Simulation summary

## YScSe3 [Imm2, no. 44]
r²SCAN + SOC results
valence split off energy: 0.43 eV
valence spin splitting: 0.00 meV
valence spin splitting coefficient α: 0.19 eV Å
conduction spin splitting: 0.00 meV